| crystal | space group | theory | result | expt. |
|---|---|---|---|---|
| K2AgP | No. 63 | r2SCAN+rVV10 | D_calc 3.29 g/cm³; decomposition energy ΔEd (compound minus competing phases) -45 meV/atom; cohesive energy Ec 2.58 eV/atom | - |
| Na3Bi4Te8 | No. 164 | r2SCAN | D_calc 6.36 g/cm³; decomposition energy ΔEd (compound minus competing phases) 42 meV/atom; cohesive energy Ec 2.56 eV/atom; density of states at the Fermi level 0.43 per eV per atom | - |
| pre-perovskite PbTiO3 | I4/m | r2SCAN | D_calc 6.84 g/cm³; decomposition energy ΔEd (compound minus competing phases) 5 meV/atom; cohesive energy Ec 5.74 eV/atom | PbTiO3 (P4mm): density 7.9 g/cm³ (single crystal) |
| InHfS2 | R-3m | r2SCAN | D_calc 6.17 g/cm³; decomposition energy ΔEd (compound minus competing phases) 79 meV/atom; cohesive energy Ec 4.94 eV/atom; density of states at the Fermi level 0.46 per eV per atom | - |
| BiSiI | No. 156 | r2SCAN+rVV10 | D_calc 5.76 g/cm³; decomposition energy ΔEd (compound minus competing phases) 257 meV/atom; cohesive energy Ec 2.91 eV/atom | - |
| NaAl(CO3)(OH)2 | No. 74 | r2SCAN | D_calc 2.45 g/cm³; decomposition energy ΔEd (compound minus competing phases) -11 meV/atom; cohesive energy Ec 5.09 eV/atom | density 2.44 g/cm³ (dawsonite, specific gravity) |
| RbGaH2 | No. 62 | r2SCAN | D_calc 3.27 g/cm³; decomposition energy ΔEd (compound minus competing phases) 10 meV/atom; cohesive energy Ec 2.36 eV/atom | - |
| ZrPS | No. 71 | PBE | D_calc 4.72 g/cm³; decomposition energy ΔEd (compound minus competing phases) -23 meV/atom; cohesive energy Ec 5.56 eV/atom; density of states at the Fermi level 0.16 per eV per atom | - |
| SrAl2S4 | C222 | r2SCAN+rVV10 | D_calc 2.74 g/cm³; cohesive energy Ec 4.72 eV/atom | - |
| ZnS2 | No. 113 | r2SCAN | D_calc 3.35 g/cm³; decomposition energy ΔEd (compound minus competing phases) 150 meV/atom; cohesive energy Ec 2.96 eV/atom | - |
| AlGeAsO6 | No. 149 | r2SCAN | D_calc 5.50 g/cm³; decomposition energy ΔEd (compound minus competing phases) 80 meV/atom; cohesive energy Ec 5.02 eV/atom | - |
| Y3H5Se | No. 129 | r2SCAN+rVV10 | D_calc 4.83 g/cm³; decomposition energy ΔEd (compound minus competing phases) 40 meV/atom; cohesive energy Ec 4.12 eV/atom; density of states at the Fermi level 0.14 per eV per atom | - |
| BaCuAs | P63/mmc | PBE | D_calc 5.98 g/cm³; cohesive energy Ec 3.57 eV/atom; density of states at the Fermi level 0.09 per eV per atom | - |
| ErCo2Si2 | I4/mmm | r2SCAN | D_calc 8.02 g/cm³; decomposition energy ΔEd (compound minus competing phases) -97 meV/atom; density of states at the Fermi level 0.41 per eV per atom | - |
| Mg2GeS4 | No. 227 | r2SCAN | D_calc 3.03 g/cm³; decomposition energy ΔEd (compound minus competing phases) 109 meV/atom; cohesive energy Ec 3.79 eV/atom | - |
| BaSrPtBi | No. 216 | r2SCAN | D_calc 8.19 g/cm³; cohesive energy Ec 3.68 eV/atom; density of states at the Fermi level 0.84 per eV per atom | - |
| Rb4SiO4 | No. 137 | r2SCAN | D_calc 4.16 g/cm³; decomposition energy ΔEd (compound minus competing phases) 29 meV/atom; cohesive energy Ec 4.23 eV/atom | - |
| Pd2Pb2Ge | No. 139 | r2SCAN+rVV10 | D_calc 11.36 g/cm³; decomposition energy ΔEd (compound minus competing phases) 115 meV/atom; cohesive energy Ec 4.04 eV/atom; density of states at the Fermi level 0.42 per eV per atom | - |
| PbBrCl | Pnma | r2SCAN+rVV10 | D_calc 6.58 g/cm³; decomposition energy ΔEd (compound minus competing phases) -18 meV/atom; cohesive energy Ec 3.24 eV/atom | - |
| LuZrPd2 | No. 129 | r2SCAN | D_calc 10.27 g/cm³; decomposition energy ΔEd (compound minus competing phases) 25 meV/atom; cohesive energy Ec 5.34 eV/atom; density of states at the Fermi level 0.52 per eV per atom | - |
| HfAuGa | P-6m2 | r2SCAN | D_calc 13.60 g/cm³; cohesive energy Ec 4.78 eV/atom; density of states at the Fermi level 0.29 per eV per atom | - |
| CuNbF6 | No. 163 | r2SCAN | D_calc 4.22 g/cm³; decomposition energy ΔEd (compound minus competing phases) 28 meV/atom; cohesive energy Ec 4.77 eV/atom | - |
| CaZn3C2O8 | No. 11 | r2SCAN | D_calc 4.52 g/cm³; decomposition energy ΔEd (compound minus competing phases) 203 meV/atom; cohesive energy Ec 4.87 eV/atom | - |
| NaGeSiH | No. 156 | r2SCAN | D_calc 2.91 g/cm³; decomposition energy ΔEd (compound minus competing phases) 5 meV/atom; cohesive energy Ec 3.13 eV/atom | - |